r2SCAN-D4/SMD//B3LYP-D4 with no outer waters and a literature proton hydration energy run on the aqueous half-reaction [WO2F2(OH)(H2O)]⁻ + e⁻ ⇌ [WOF2(OH)3]²⁻ (remark: the same calculation in ωB97M-V/SMD missed its lab check; the method's mean absolute error on like measurements is 0.26 V) finished: standard half-cell reduction potential versus SHE = -1.52 V
ωB97M-V/SMD//B3LYP-D4 with no outer waters run on aqueous half-reaction [WF5(OH)] + H⁺ + e⁻ ⇌ [WF5(H2O)] (remark: this method missed its lab check; the method's mean absolute error on like measurements is 0.49 V) finished: standard half-cell reduction potential versus SHE = 0.17 V
ωB97M-V/SMD//B3LYP-D4 with no outer waters and a literature proton hydration energy run on aqueous half-reaction [Fe(C10H12N2O8)(H2O)]⁻ + e⁻ ⇌ [Fe(C10H12N2O8)]²⁻ + H2O, ligand, in any protonation state: ethylenediaminetetraacetate (remark: this method missed its lab check; the method's mean absolute error on like measurements is 0.49 V) finished: standard half-cell reduction potential versus SHE = 0.33 V
ωB97M-V/SMD//B3LYP-D4 with 12 explicit outer waters plus a DLPNO-CCSD(T) correction found without them run on aqueous half-reaction [TeOF3(OH)2]⁻ + 2 H⁺ + 2 e⁻ ⇌ [TeF3(OH)2]⁻ + H2O (remark: the method's mean absolute error on like measurements is 0.08 V) finished: standard half-cell reduction potential versus SHE = 1.05 V
ωB97M-V/SMD//B3LYP-D4 with 12 explicit outer waters plus a DLPNO-CCSD(T) correction found without them run on aqueous half-reaction [TeOF4(OH)]⁻ + 2 H⁺ + 2 e⁻ ⇌ [TeF4(OH)]⁻ + H2O (remark: the method's mean absolute error on like measurements is 0.08 V) finished: standard half-cell reduction potential versus SHE = 1.16 V
PBE0-D3(BJ)/SMD//B3LYP-D4 with 12 explicit outer waters run on the aqueous half-reaction [As(C6H4O2)(OH)4]⁻ + 2 e⁻ ⇌ [AsO2(C6H4O2)]³⁻ + 2 H2O, ligand, in any protonation state: catecholate (remark: the method's mean absolute error on like measurements is 0.19 V) finished: standard half-cell reduction potential versus SHE = -0.27 V
ωB97M-V/SMD//B3LYP-D4 with no outer waters and a literature proton hydration energy run on aqueous half-reaction [CuF4(H2O)2]⁻ + e⁻ ⇌ [CuF4]²⁻ + 2 H2O (remark: this method missed its lab check; the method's mean absolute error on like measurements is 0.49 V) finished: standard half-cell reduction potential versus SHE = 2.33 V
ωB97M-V/SMD//B3LYP-D4 with 12 explicit outer waters run on H⁺-coupled one-electron reduction of aqueous [TiOCl4(H2O)]²⁻ to [TiCl4(OH)(H2O)]²⁻ (remark: the method's mean absolute error on like measurements is 0.19 V) finished: standard half-cell reduction potential versus SHE = 0.25 V
ωB97M-V/SMD//B3LYP-D4 with 12 explicit outer waters run on aqueous [WOF4(H2O)]⁻/[WF4(OH)2]²⁻ couple (remark: the method's mean absolute error on like measurements is 0.19 V) finished: standard half-cell reduction potential versus SHE = -1.06 V
ωB97M-V/C-PCM//B3LYP-D4 with no outer waters run on aqueous half-reaction [VO3F]²⁻ + H2O + H⁺ + e⁻ ⇌ [VOF(OH)3]²⁻ (remark: the same calculation in ωB97M-V/SMD missed its lab check) finished: standard half-cell reduction potential versus SHE = 0.58 V
ωB97M-V/C-PCM//B3LYP-D4 with no outer waters run on half-cell reaction [TeO2(OH)4]²⁻(aq) + 2 H⁺(aq) + 2 e⁻ ⇌ [TeO3]²⁻(aq) + 3 H2O in water (remark: the same calculation in ωB97M-V/SMD missed its lab check) finished: standard half-cell reduction potential versus SHE = 0.83 V
PBE0-D3(BJ)/SMD//B3LYP-D4 with 12 explicit outer waters run on redox couple [GeCl2(OH)2(H2O)] + 2 H⁺ + 2 e⁻ ⇌ [GeCl2(H2O)] + 2 H2O (aq) (remark: the method's mean absolute error on like measurements is 0.19 V) finished: standard half-cell reduction potential versus SHE = -0.01 V